Simulation summary

Task: estimate the rVV10 result for TiAs2O6F2 (P-3) (remark: without LO-TO splitting).
Answer: highest Γ-point phonon frequency 884 cm⁻¹